DFT results

cyclo[C(CH(CH3)2)CHCHC(CH2)CHCH]* on Ru(0001)
functional: rev-vdW-DF2
q_Bader(ads): -0.46 e
adsorption-induced work function change at a coverage of one adsorbate per 1.59 nm²: -0.91 eV
top harmonic vibrational frequency of the adsorbed species: 3063 cm⁻¹